First-principles data

HISS gives Sn_Ga with added H near the a-HfO2/a-InGaZnO4 interface (6.2 Å into the amorphous InGaZnO4 from interface 1) (remark: one site in one model; not checked against measurements) a ΔE of the passivation reaction with H2 molecules as reference, EF = midgap of a-InGaZnO4 (ΔE < 0 exothermic) of -1.84 eV.
DFT-r2SCAN gives an In vacancy with added H near the interface of amorphous Al2O3 on amorphous In3GaZn2O8 (2.3 Å into the amorphous In3GaZn2O8 from interface 1) (remark: one site in one model; not checked against measurements) a ΔE of the passivation reaction with H2 molecules as reference, EF = midgap of a-In3GaZn2O8 (ΔE < 0 exothermic) of -2.49 eV.
DFT-r2SCAN gives the Al-for-In substitution with H introduced near the bixbyite In2O3(001)/amorphous Al2O3 heterointerface (6.6 Å into the bixbyite In2O3 from interface 1) (remark: one site in one model; not checked against measurements) a reaction energy of defect passivation against H2 molecules, with EF half the band gap below the conduction band edge of bixbyite-structured In2O3 (negative for an exothermic reaction) of -1.33 eV.
DFT-HSE06 predicts that a silicon dangling bond backed by one atom each of germanium, oxygen and silicon with added hydrogen close to where HfO2/SiO2 meets Si0.5Ge0.5(001) strained to silicon (0.6 Å into the Si0.5Ge0.5 from interface 1, the upper (001) face of Si0.5Ge0.5 against SiO2) (remark: one site in one model; a lower structure may be missing; this method missed its lab check) has a final-minus-initial energy of the passivation reaction, exchanging atoms with molecular H2, at EF = Ev + Eg/2 of Si0.5Ge0.5 of -1.25 eV.
DFT-r2SCAN predicts that V_O with added H near the a-SiO2/a-InGaZnO4 interface (model 2) (3.4 Å into the amorphous InGaZnO4 from interface 2) (remark: one site in one model; includes a wider rearrangement of the stack; a lower structure may be missing; the passivant doesn't stay bonded at the defect; its depth differs with its charge; not checked against measurements) has a ΔE of the passivation reaction with H2 molecules as reference, EF = midgap of a-InGaZnO4 (ΔE < 0 exothermic) of -1.59 eV.
DFT-HSE06 gives O vacancy with 2 added H atoms near the amorphous HfO2/amorphous InGaZn4O7 interface (0.2 Å into the amorphous HfO2 from interface 1) (remark: one site in one model; the defect moves or rebonds away from this site; a lower structure may be missing; the passivant doesn't stay bonded at the defect; not checked against measurements) a ΔE of the passivation reaction with H2 molecules as reference, EF = midgap of a-InGaZn4O7 (ΔE < 0 exothermic) of -3.48 eV.
DFT-HSE06 predicts that a Ga vacancy with added 3 H near the interface of amorphous HfO2 on amorphous InGa3Zn2O8 (3.0 Å into the amorphous InGa3Zn2O8 from interface 1) (remark: one site in one model; includes a wider rearrangement of the stack; not checked against measurements) has a ΔE of the passivation reaction with H2 molecules as reference, EF = midgap of a-InGa3Zn2O8 (ΔE < 0 exothermic) of -5.79 eV.
DFT-r2SCAN gives O vacancy with 2 added H atoms near the amorphous Al2O3/amorphous InGa3Zn2O8 interface (1.2 Å into the amorphous Al2O3 from interface 1) (remark: one site in one model; a nearby site is lower; a lower state of another sort isn't counted; includes a wider rearrangement of the stack; a lower structure may be missing; the passivant doesn't stay bonded at the defect; its depth differs with its charge; not checked against measurements) a ΔE of the passivation reaction with H2 molecules as reference, EF = midgap of a-InGa3Zn2O8 (ΔE < 0 exothermic) of -2.19 eV.
DFT-r2SCAN gives a Si dangling bond (backed by three O) with added H near the interface of SiO2 on Si(001) (3.1 Å into the amorphous SiO2 from interface 1) (remark: one site in one model; a lower structure may be missing; the same calculation in HSE06 missed its lab check) a passivation reaction energy referenced to molecular H2 (EF at Si mid-gap, negative = exothermic) of -1.96 eV.
HISS predicts that an As dangling bond (backed by one As, one Ga and one In) with added H near the interface of Al2O3 on As-terminated In0.5Ga0.5As(001) (0.9 Å into the In0.5Ga0.5As from interface 1, the upper As-terminated (001) face of In0.5Ga0.5As against Al2O3) (remark: one site in one model; a lower structure may be missing; not checked against measurements) has a final-minus-initial energy of the passivation reaction, exchanging atoms with molecular H2, at EF = Ev + Eg/2 of In0.5Ga0.5As of -0.57 eV.
DFT-r2SCAN predicts that a Si dangling bond with three C neighbors and an added H atom near the 4H-SiC(11-20)/SiO2 interface (0.8 Å into the 4H-SiC from interface 1) (remark: one site in one model; a lower structure may be missing; the same calculation in HSE06 missed its lab check) has a ΔE_pass (molecular H2 reference, EF at 4H-SiC midgap, negative if exothermic) of -1.57 eV.
DFT-HSE06 predicts that Ga_In with added H near the a-HfO2/a-In2O3 interface (3.1 Å into the amorphous In2O3 from interface 1) (remark: one site in one model; not checked against measurements) has a ΔE of the passivation reaction with H2 molecules as reference, EF = midgap of a-In2O3 (ΔE < 0 exothermic) of -2.36 eV.
DFT-HSE06 gives an O vacancy with added H near the interface of SiO2 on the polar faces of GaN (0.7 Å into the amorphous SiO2 from interface 1, the Ga face, (0001), of GaN against SiO2) (remark: one site in one model; not checked against measurements) a final-minus-initial energy of the passivation reaction, exchanging atoms with molecular H2, at EF = Ev + Eg/2 of GaN of -1.03 eV.
DFT-HSE06 gives V_O with added H near the a-HfO2/a-In3GaZn2O8 interface (0.1 Å into the amorphous HfO2 from interface 1) (remark: one site in one model; a lower structure may be missing; the passivant doesn't stay bonded at the defect; includes a wider rearrangement of the stack; not checked against measurements) a ΔE of the passivation reaction with H2 molecules as reference, EF = midgap of a-In3GaZn2O8 (ΔE < 0 exothermic) of -2.18 eV.
DFT-HSE06 gives V_O with added H near the a-Al2O3/a-InGaZn4O7 interface (6.4 Å into the amorphous InGaZn4O7 from interface 1) (remark: one site in one model; a lower structure may be missing; the passivant doesn't stay bonded at the defect; includes a wider rearrangement of the stack; not checked against measurements) a ΔE of the passivation reaction with H2 molecules as reference, EF = midgap of a-InGaZn4O7 (ΔE < 0 exothermic) of -1.85 eV.
DFT-HSE06 gives an N dangling bond (backed by two Si) with added H near the interface of SiO2 on Si3N4 (6.6 Å into the amorphous Si3N4 from interface 2) (remark: one site in one model; a lower structure may be missing; not checked against measurements) a ΔE of the passivation reaction with H2 molecules as reference, EF = midgap of a-Si3N4 (ΔE < 0 exothermic) of -1.71 eV.
r2SCAN+rVV10 gives an O dangling bond (backed by two Hf) with added H near the interface of amorphous HfO2 on monolayer WSe2 (1.6 Å into the amorphous HfO2 from interface 1) (remark: one site in one model; a lower structure may be missing; not checked against measurements) a passivation reaction energy (negative if exothermic) exchanging atoms with H2 molecules (Fermi level at mid-gap of monolayer WSe2) of -0.92 eV.
DFT-HSE06 predicts that an O vacancy with added H near the interface of Al2O3 on GaN(0001) (0.8 Å into the amorphous Al2O3 from interface 1, the Ga face, (0001), of GaN against Al2O3) (remark: one site in one model; a lower structure may be missing; not checked against measurements) has a final-minus-initial energy of the passivation reaction, exchanging atoms with molecular H2, at EF = Ev + Eg/2 of GaN of -0.63 eV.
HISS predicts that a near-interface N dangling-bond defect (N bonded to two Si) with additional H in Si3N4/Si(001) (0.1 Å into the Si from interface 2) (remark: one site in one model; a lower structure may be missing; the same calculation in HSE06 missed its lab check) has a passivation reaction energy referenced to molecular H2 (EF at Si mid-gap, negative = exothermic) of -1.68 eV.
HISS predicts that V_O with added H near the a-Al2O3/a-InGaZnO4 interface (0.7 Å into the amorphous InGaZnO4 from interface 2) (remark: one site in one model; a lower structure may be missing; the passivant doesn't stay bonded at the defect; an unsure charge correction; not checked against measurements) has a ΔE of the passivation reaction with H2 molecules as reference, EF = midgap of a-InGaZnO4 (ΔE < 0 exothermic) of -2.20 eV.
r2SCAN+rVV10 predicts that an O dangling bond (backed by three Hf) with added H near the interface of amorphous HfO2 on monolayer MoS2 (2.0 Å into the amorphous HfO2 from interface 1) (remark: one site in one model; a lower structure may be missing; not checked against measurements) has a passivation reaction energy (negative if exothermic) exchanging atoms with H2 molecules (Fermi level at mid-gap of monolayer MoS2) of -1.39 eV.
HISS gives a near-interface N dangling-bond defect (N bonded to two Si) with additional H in Si4O5N2/Si(001) (3.7 Å into the amorphous Si4O5N2 from interface 2) (remark: one site in one model; a lower structure may be missing; not checked against measurements) a passivation reaction energy referenced to molecular H2 (EF at Si mid-gap, negative = exothermic) of -2.48 eV.
DFT-r2SCAN predicts that the H-terminated Si dangling bond (Si2O≡Si-H) near the HfO2/Si(001) interface (0.5 Å into the Si from interface 1, the upper (001) face of Si against HfO2) (remark: one site in one model; a lower structure may be missing; the same calculation in HSE06 missed its lab check) has a passivation reaction energy referenced to molecular H2 (EF at Si mid-gap, negative = exothermic) of -1.29 eV.
DFT-HSE06 gives a Ge dangling bond (backed by two Ge and one Si) with added H near the interface of SiO2 on relaxed Si0.25Ge0.75(001) (0.5 Å into the Si0.25Ge0.75 from interface 2) (remark: one site in one model; a lower structure may be missing; this method missed its lab check) a final-minus-initial energy of the passivation reaction, exchanging atoms with molecular H2, at EF = Ev + Eg/2 of Si0.25Ge0.75 of -0.60 eV.